Calculated properties

1. InSe₃ (P1, no. 1): r2SCAN+rVV10 shifted to the HSE06 gap long-wavelength index of refraction 2.95, high-frequency relative permittivity 8.69, refractive index at 589 nm 3.50, birefringence Δn at long wavelengths 0.321, optical anisotropy Δn (589 nm) 0.594, optical absorption edge at 1 μm⁻¹ (direct transitions only) 1.44 eV
2. K5HF4 (C2/m): r2SCAN shifted to the HSE06 gap long-wavelength index of refraction 1.44, high-frequency relative permittivity 2.07, refractive index at 589 nm 1.45, birefringence Δn at long wavelengths 0.001, optical anisotropy Δn (589 nm) 0.001, V-number 51